Calculated properties

B2 ZnY; r2SCAN meta-GGA; theoretical density 5.65 g/cc; energy above the convex hull of competing phases -22 meV/atom; cohesive energy (E_coh) 3.18 eV per atom; density of states at the Fermi energy 0.95 per eV per atom
SnAlBaH (space group P3m1); HSE06 hybrid DFT; computed direct gap E_g^dir 1.58 eV
Cd2B2O5 (cadmium pyroborate) (space group P-1); r2SCAN meta-GGA; magnetization M 0.0 μB/atom
InScRb2O4 (space group P-3m1); r2SCAN meta-GGA; hydrogenic donor ionization energy E_D 55.96 meV; effective donor Bohr radius a_D 9.3 Å; static permittivity ε_s in the screened Coulomb potential of a point charge 13.9
Ca3Sb4O13 (space group R3m); r2SCAN meta-GGA; computed direct gap E_g^dir 1.61 eV
BaNiTeO6 (space group P312); r2SCAN+rVV10; volume 14 Å^3/atom
SnZnF4 (space group C2/c); r2SCAN meta-GGA; computed band gap 3.4 eV
InAcGe (space group P3m1), (01-11) facet; r2SCAN meta-GGA; E_surf 0.8 J/m2